PBEsol run on Au3In [Fm-3m] finished: enthalpy of formation = -0.10 eV/atom
PBE run on hafnium diselenide [P4_2/nmc], P = 2 GPa finished: atomic volume = 23.4 Å³/atom
HSE06 run on SnSi4Ge5 [I-4m2] finished: calculated band gap = 0.84 eV
PET-OMat-S (machine-learned potential) run on Cu3AuGe4 [P2/m], under uniaxial strain of +3% in the [100] direction, other dimensions fixed finished: strain energy = 7.179 meV/atom, uniaxial tensile stress (negative in compression) = 4.319 GPa
PBE+U run on Cr2Ti4K2O13 [C2/m] finished: enthalpy of formation = -2.89 eV/atom
PBE+D3(BJ) run on Bi5SbS6 [P3m1] finished: D_calc = 7.141 g/cm3, mean NN distance = 2.819 angstrom, lattice constant a = 4.068 angstrom, length of lattice vector c = 22.05 angstrom, first-shell ⟨d⟩ at the S site = 2.952 angstrom
r²SCAN+D3(BJ) run on PHF2 [P2_12_12_1], ε_biax = -2% in the (001) plane finished: atomic volume = 11.8 Å³/atom
LDA run on MoWNb2S8 [P-6m2], +1% strain applied along the [11-20] axis finished: calculated band gap = 0.00 eV
PET-OMat-S (machine-learned potential) run on rock salt yttrium nitride, ε_biax = +1.6% in the (001) plane finished: strain energy = 7.593 meV/atom, avg. in-plane stress (+ = tension) = 4.973 GPa
PBE run on RuOCl2, sheet, +2% biaxial strain in its plane finished: calculated band gap = 0.00 eV
SevenNet-l3i5 (machine-learned potential) run on Al4Cu3LiO8 [C2], ε_biax = -0.5% in the (010) plane finished: strain energy = 0.358 meV/atom, avg. in-plane stress (+ = tension) = -0.990 GPa
PBEsol run on Gd2O3 [Ia-3] finished: net spin moment = 2.80 μB/atom
PW91 run on Al2YLaO6 [P4/mmm], P = 20 GPa finished: calculated band gap = 3.29 eV
PBEsol run on CdMnO2 [P3m1], on the lattice of CdZnO2 finished: net spin moment = 1.22 μB/atom
PBE run on greenockite (cadmium sulfide) finished: bulk modulus = 54 GPa [lab value: bulk modulus = 62 GPa (wurtzite, 298 K)]
PBEsol run on La3Sb5O12 [I-43m] finished: calculated band gap = 3.12 eV
Stillinger-Weber (force field) run on Zn3HgS4 [P-4m2], ε_biax = +1.2% in the (001) plane (remark: without LO-TO splitting) finished: top zone-centre optical mode = 453 1/cm
WC run on BaK2GeO4 [I-4], P = 6 GPa finished: calculated direct band gap = 3.433 eV
SCAN run on CoNi4Si10 [I4/m] finished: calculated band gap = 0.00 eV
r²SCAN run on SnZrSi2O8 [Immm] finished: hole effective mass mh* harmonically averaged over directions = 1.562 m_0
PBE+U run on CrI2O7 [Cmcm] finished: enthalpy of formation = -1.14 eV/atom
PBE+D3 run on HgMg4O5 [Immm] finished: atomic volume = 10.6 Å³/atom
MACE-MPA-0 (machine-learned potential) run on Al3Pt2 [P-3m1] finished: atomic volume = 16.2 Å³/atom
PBE run on Cu3Au-type Pt3V, using the FePt3 cell parameters finished: net spin moment = 0.31 μB/atom [lab value: unstrained Pt3V (Cu3Au type, Pm-3m): saturation moment per atom = 0.0253 μB (atomically ordered)]